Calculated properties

Formula	Symmetry	System	Method	Remark	Result
missing sulfur atom with 2 added hydrogen atoms near the monolayer-MoS2/amorphous-Al2O3 interface	-	interface 1, 1.5 Å deep in the monolayer MoS2	HSE06+D3(BJ)	one site in one model; this method missed its lab check	Et − EV (+2/+1, ML MoS2) 0.71 eV; Et − EV (+1/0, ML MoS2) 1.18 eV
elementary step HCOOH* → COOH* + H* on N(CH3)2-covered Mo(110) with 4.5 preadsorbed N(CH3)2 per nm²	-	surface cell area 1.12 nm²	harmonic transition-state theory on r²SCAN+rVV10//rev-vdW-DF2	the same calculation in rev-vdW-DF2 missed its lab check on clean surfaces' barriers; the layer rearranges into a higher form than its reference, and a lower one may exist	log10 of the rate constant of the forward reaction in s⁻¹ at 200 °C 11.3; log10 of the rate constant of the forward reaction in s⁻¹ at 300 °C 11.6; log10 of the rate constant of the forward reaction in s⁻¹ at 400 °C 11.8; base-10 logarithm of the per-site reverse rate constant in s⁻¹ at 300 °C and unit coverages 4.0
gaseous HNiPr2	-	name: diisopropylamine	G0W0@ωB97X-D3(BJ)//ωB97X-D3(BJ)	not checked against measurements	IE of occupied level 15, numbered from the top with degenerate levels merged 22.3 eV; IE of occupied level 16, numbered from the top with degenerate levels merged 23.5 eV; IE of occupied level 17, numbered from the top with degenerate levels merged 25.0 eV; IE of occupied level 18, numbered from the top with degenerate levels merged 28.0 eV
OH-terminated β-Ga2O3(010) with 5.8 terminal OH/nm² plus 5.8 bridging OH/nm²	-	reaction O-InCl2* + H2O → O-InCl(OH)* + HCl (co-reactant's ligand exchange; following O-H* + InCl3 → O-InCl2* + HCl; the grafted In is bonded to one O and two OH of the surface), 1.37 nm² surface cell	transition-state theory on r²SCAN+rVV10	this method missed its lab check on barriers; the barrier may be largely the molecule's release from another site; the products lie above the transition state	log10 r (r in s⁻¹ per free site), from the gas phase at 1 Torr and 200 °C 0.0; log10 r (r in s⁻¹ per free site), from the gas phase at 1 Torr and 300 °C 0.3; log10 r (r in s⁻¹ per free site), from the gas phase at 1 Torr and 400 °C 0.5; log10 k (s⁻¹) for barrier crossing from the adsorbed state, 100 °C -0.4; log10 k (s⁻¹) for barrier crossing from the adsorbed state, 200 °C 2.3; log10 k (s⁻¹) for barrier crossing from the adsorbed state, 300 °C 4.1
Ga-Zn-O in the amorphous phase (Ga:Zn at. ratio 1:1)	-	O atom (bonded to 1 Ga and 2 Zn; 3.61 Å from the defect) at interstitial H (charge -1; as a hydroxyl; nearest metals Zn at 2.4 Å, Zn at 2.5 Å, Ga at 2.6 Å, Ga at 2.7 Å and Zn at 2.7 Å)	r²SCAN	such values missed their lab check; a learned potential made the glass; metals trap two of the electrons; includes a lasting rearrangement of the glass	¹⁷O quadrupole coupling C_Q (eQV_zz/h) 5.33 MHz; quadrupolar asymmetry parameter ηQ 0.27
hydroxylated (-111) surface of monoclinic HfO2 with 2.3 terminal OH/nm² and 2.3 bridging OH/nm²	-	band of the C-H stretch of CH3 bonded to C (the higher in wavenumber of 2 such; one mode per cell) at the reacting site after the step O-H* + AlEt3 → O-AlEt2* + C2H6, cell area 1.3 nm²	rev-vdW-DF2	the product may have lower forms	mean internuclear distance r of the bonds taking part in the stretch 1.104 Å
Ga-Zn-O in the amorphous phase (Ga:Zn at. ratio 5:1)	-	O atom (neighbours Ga at 1.84 Å (which has 3 O), Ga at 1.86 Å (4 O), Zn at 2.04 Å (5 O); 3.13 Å from the defect) at an O vacancy holding one H (charge 0; as H on metal; the missing O was bonded to 3 Ga; nearest metals Ga at 1.5 Å, Ga at 2.9 Å, Ga at 3.1 Å, Ga at 3.2 Å and Ga at 3.3 Å)	r²SCAN	not checked against measurements; a learned potential made the glass; this form is never the stable one in HSE06	isotropic hyperfine interaction constant of the ¹⁷O nucleus -57.1 MHz; principal ¹⁷O HFCC (smallest in magnitude) -43.0 MHz; ¹⁷O hyperfine principal value (intermediate in magnitude) -43.3 MHz; largest-magnitude principal value of the ¹⁷O hyperfine tensor -85.0 MHz
otherwise clean GaAs(001)-β2(2×4)	-	reaction PH3(g) + Cl* → PH2* + HCl(g) (exchange with a surface group; the molecule's H atom bonds to the surface group's Cl atom, and the rest of the molecule stays on the surface) at a surface Ga atom at the trench's edge, a neighbouring As bears H, 2.55 nm² cell	rev-vdW-DF2//r²SCAN+rVV10	not checked against measurements; a higher saddle may lie on the way; the barrier may be largely the molecule's release from another site; the path ends above the lowest product, and the step's own rise may be far lower	Ea,overall incl. desorption (largest energy increase from any state to a later one) 1.96 eV
trimolybdenum silicide	Pm-3n	Ga diffusing by the vacancy mechanism, replacing molybdenum, with a molybdenum-site vacancy as its partner	r²SCAN	not checked against measurements; an upper bound; activation energies built on it missed their lab check	Em (3D) 2.39 eV; highest saddle-point energy for solute jumps, relative to the most stable solute–vacancy pair 0.95 eV
Ga-Zn-O in the amorphous phase (Ga:Zn at. ratio 2:1)	-	O atom (bonded to 3 Ga; 3.95 Å from the defect) at an O vacancy holding two H (charge +2; as one H on metal and a hydroxyl; the missing O was bonded to 2 Ga and 1 Zn; nearest metals Zn at 1.7 Å, Ga at 1.8 Å, Ga at 3.1 Å, Ga at 3.3 Å and Ga at 3.3 Å)	r²SCAN	not checked against measurements; a learned potential made the glass; includes a lasting rearrangement of the glass; without the cell's charged background, about 0.2 eV higher per unit of positive charge; with the core hole its sign may differ	O 1s binding energy shift in the initial-state approximation, relative to the O mean in the pristine film 0.75 eV; O 1s binding energy shift without final-state effects, relative to the same atom in the absence of the defect 0.13 eV
zinc-blende ZnS	F-43m	Ru_Zn, using elemental reference phases for the atomic chemical potentials	HSE	a hybrid suits this metal reservoir poorly; not checked against measurements	E_form (EF at midgap) 3.00 eV; energetically most favorable charge state, Fermi level halfway between VBM and CBM 0.00 e; formation energy E_f of the defect with charge +2 for a Fermi level at the top of the valence band 1.18 eV; formation energy E_f of the defect with charge +1 for a Fermi level at the top of the valence band 1.69 eV; formation energy E_f of the defect with charge 0 for a Fermi level at the top of the valence band 3.00 eV; formation energy E_f of the defect with charge -1 for a Fermi level at the top of the valence band 5.15 eV
F interstitial in amorphous In-Ga-Zn-O (In:Ga:Zn = 1:4:1)	-	site where it relaxes to a fluoride ion in the -1 charge state, F coordinated to Ga (1.90 Å) and In (2.19 Å), Fermi level at the CBM, relative to ½F2	DD-PBE0	a learned potential made the glass; not checked against measurements; one site in one model; includes a lasting rearrangement of the glass	formation energy in charge state -1 -4.35 eV
V_N–F complex near the SiO2/polar GaN interface	-	d = 3.9 Å into GaN, interface 1: Ga-polar GaN(0001)/SiO2	HSE	one site in one model	net magnetic moment (spin only) in charge state +1 1 μB; nearest-neighbour distance of the F atom (F–Ga), q = +1 2.014 Å; IAO atomic charge of F for the defect in charge state +1 -0.43 e; max. Hirshfeld spin per atom (Ga, q = +1) 0.32 μB
α-cristobalite SiO2(101) with 4.9 single silanols per nm²	-	reaction O-H* + Ti(NEtMe)4 → O-Ti(NEtMe)3* + HNEtMe (first ligand exchange), 1.63 nm² cell	r²SCAN+rVV10	not checked against measurements	adsorption energy prior to reaction (negative values indicate binding) -1.22 eV; net energy change from isolated reactants to isolated products -1.46 eV; ΔE from infinitely separated reactants to infinitely separated products for the best of the sites tested -1.84 eV; ΔE (separated reactants → adsorbed products, before desorption) -1.89 eV; volatile by-product desorption energy 0.44 eV
bare hexagonal La2O3(0001)	-	etch step CHF3(g) → CHF2 (on 1 La and 1 O) + F (on 3 La), with the surface's La-O formed (CHF3 breaking its C-F bond), 1.20 nm² cell	r²SCAN+rVV10	-	scissile F–C bond length in the transition structure 1.87 Å; ν_imag(TS) (lower bound) 484 1/cm
gas-phase abstraction MoH2(EtCp)2 + CH3 → MoH2(cyclo[C(CH2CH2)CHCHCHCH])(EtCp) + CH4	-	-	transition-state theory with Eckart tunneling on ωB97M-V//ωB97X-D3(BJ)	not checked against measurements	log10 of the high-pressure-limit rate constant (cm³ molecule⁻¹ s⁻¹) at 100 °C -20.5; log10 of the high-pressure-limit rate constant (cm³ molecule⁻¹ s⁻¹) at 200 °C -19.2; log10 of the high-pressure-limit rate constant (cm³ molecule⁻¹ s⁻¹) at 300 °C -18.3; log10 of the high-pressure-limit rate constant (cm³ molecule⁻¹ s⁻¹) at 400 °C -17.5
non-crystalline TiSi2O6	-	one Ar atom, static geometry at the minimum-energy site of one simulation cell, centre 3.07 Å from the closest atom of the guest-free glass, closest contact Ar···O = 3.14 Å	r²SCAN+rVV10	a learned potential made the glass	largest harmonic wavenumber of the guest species with the host immobilized 90 1/cm; 2nd highest guest harmonic frequency in the frozen-host approximation 60 1/cm; 3rd highest guest harmonic frequency in the frozen-host approximation 50 1/cm
Ge(111), with one H on each top Ge atom	-	etch step (*Ge)Si(OH)3 + HF(g) + H2O(g) → *GeH + H2O(g) + SiF(OH)3(g) (HF breaking the last Si-Ge back bond, with H2O as the proton's relay), 1.25 nm² cell	RPBE//r²SCAN+rVV10	r2SCAN+rVV10 missed its lab check on barriers	activation energy Ea with respect to the adsorbed reactant state 1.29 eV; transition-state energy relative to the separated reactants 0.73 eV; ΔE‡_rev (adsorbed products → TS) 2.08 eV
clean Ir(111) single-crystal surface	-	ordered monolayer of the sulfonic acid C4H10O3S (R-SO3H → RSO3* + ½ H2, R = butyl), 1-molecule cell, 5.24 molecules/nm²	optB88-vdW on rev-vdW-DF2 geometries	this kind of calculation missed its lab check; such changes were mostly too negative; noisy by about 0.05 eV	work-function modification Δϕ due to the coating -3.58 eV
HZO	Cmmm	Pd_Hf	G0W0@r²SCAN + r²SCAN relaxation energies	less sure for a partly filled d or f shell; the host's gap may be too narrow; not converged with the cell's size; not checked against measurements	(4-/3-) charge transition level above the VBM 4.44 eV
uncovered (0001) face of ruthenium	-	band of the rock of CH3 bonded to Ru and Si (mixed with the rock of CH3 bonded to Si; the 3rd highest in wavenumber of 3 such; 3 modes per cell) at the reacting site after the step SiHMe3 → SiMe3* + H*, cell area 1.0 nm²	r²SCAN+rVV10	not checked against measurements; the product may have lower forms	infrared intensity per cell for polarization perpendicular to the surface 5.9 km/mol
gaseous AlHMe	-	name: hydrido(methyl)aluminium	binary-encounter-Bethe (BEB) theory on G0W0 levels//ωB97X-D3(BJ)	not checked against measurements	total ionization cross section at an incident electron energy of 50 eV 7.50 Å²; total ionization cross section at an incident electron energy of 70 eV 7.44 Å²; total ionization cross section at an incident electron energy of 100 eV 6.86 Å²; total ionization cross section at an incident electron energy of 200 eV 5.04 Å²; total ionization cross section at an incident electron energy of 500 eV 2.79 Å²; total ionization cross section at an incident electron energy of 1000 eV 1.65 Å²
nickel monoaluminide	Pm-3m	Bi diffusing by the vacancy mechanism, replacing aluminum, with an aluminum-site vacancy as its partner	r²SCAN	not checked against measurements; an upper bound; activation energies built on it missed their lab check	Em (3D) 2.59 eV; highest saddle-point energy for solute jumps, relative to the most stable solute–vacancy pair 1.30 eV
the aqueous half-reaction [TiOCl2(H2O)3] + e⁻ ⇌ [TiCl2(OH)2(H2O)2]⁻	-	-	ωB97M-V/SMD//B3LYP-D4 with 12 explicit outer waters	the method's mean absolute error on like measurements is 0.19 V	E°_red (vs. SHE) -0.29 V